First-principles data

Mg5TeSe4 (space group Immm) by r²SCAN → formation enthalpy -1.3 eV atom⁻¹
Cs2CdSeS (space group Ima2) by r²SCAN → formation enthalpy -1.2 eV atom⁻¹
AgPtCu4 (space group F-43m) by MS1 → formation enthalpy 0.0 eV atom⁻¹
Mg2WCu3 (space group P4/mmm) by GGA-PBEsol → formation enthalpy 0.1 eV atom⁻¹